Simulation summary

formula	space group	case	method	remark	result
Au4Ba8Zn	No. 12	-	DFT (r2SCAN)	-	states at Fermi level 0.77 per eV per atom; unenhanced Sommerfeld coefficient 23.5 mJ/(mol K²)
CuFe3Zr8	No. 21	-	r2SCAN+SOC	-	magnetic anisotropy constant 0.082 MJ/m³; magnetic anisotropy energy 0.039 meV per magnetic atom; magnetic anisotropy field 0.95 T; magnetic hardness parameter 1.48; bound on the energy product 9 kJ/m³
BaCa2F7	C2/m	-	r2SCAN shifted to the HSE06 gap	-	direct absorption at 589 nm 22 per μm
AlPSe4	P-42c	holes	HSE06+SOC	-	highest power factor over relaxation time (with a coefficient of at least 100 microvolt per K, 300 K) 3.4 ×10¹⁰ W/(m K² s)
I-42d AgInTe2(001) on F-43m InSb(100), fit 2	-	-	r2SCAN+rVV10 with HSE06 band edges	not checked against measurements	valence offset (film less substrate) -0.17 eV
Fe2(C2O4)(HPO4)2·2H2O	P-1	-	r2SCAN+SOC	-	magnetic anisotropy constant 0.056 MJ/m³; magnetic anisotropy energy 0.046 meV per magnetic atom
CaTiSiO5	C2/c	Si on Ti's site, in the growth that favours it most	r2SCAN with HSE06 band edges	-	formation energy with Fermi level in mid gap 0.63 eV
Y5Cu2Bi	I4/mcm	-	DFT (r2SCAN)	-	electrons outside the atoms per formula unit 0.23
La2IrZn	Amm2	193Ir Mössbauer spectrum	DFT (r2SCAN)	-	quadrupole splitting (Ir) 4.10 mm/s; field gradient Vzz (Ir) 23.7 ×10²¹ V/m²; field gradient's asymmetry (Ir) 0.87
FeIr2Ni	No. 139	193Ir Mössbauer spectrum	DFT (r2SCAN)	-	quadrupole splitting (Ir) 1.68 mm/s; field gradient Vzz (Ir) 10.8 ×10²¹ V/m²; field gradient's asymmetry (Ir) 0.22
LaMg2N4Nb	No. 31	Nb_Mg, at the chemical potential limit most favorable to the defect	r2SCAN with HSE06 band edges	-	formation energy with Fermi level at valence band top (charge -3) 13.83 eV
AmK2O6Te	No. 225	-	DFT (r2SCAN)	-	nearest neighbours (Te–O) 1.93 Å; nearest neighbours (Am–O) 2.21 Å; nearest neighbours (K–O) 2.93 Å
AgAuPd3Sr	No. 187	-	DFT (r2SCAN)	-	field gradient Vzz (Au) -25.0 ×10²¹ V/m²; field gradient's asymmetry (Au) 0.00
AuHfZn	No. 187	197Au Mössbauer spectrum	DFT (r2SCAN)	-	quadrupole splitting (Au) 3.28 mm/s; field gradient Vzz (Au) 30.9 ×10²¹ V/m²; field gradient's asymmetry (Au) 0.00
Co2Pt9Rh	No. 123	-	DFT (r2SCAN)	-	mean Bader basin volume (Co) 9.7 Å³; mean Bader basin volume (Rh) 13.4 Å³; mean Bader basin volume (Pt) 15.9 Å³
Co2GaHf2	No. 127	-	DFT (r2SCAN)	-	Neel temperature 222 K